Within r²SCAN+rVV10, Li3Br3(ClO2)2 in C2 (remark: without LO-TO splitting) is found to have an ω_max(Γ) of 824 cm^-1.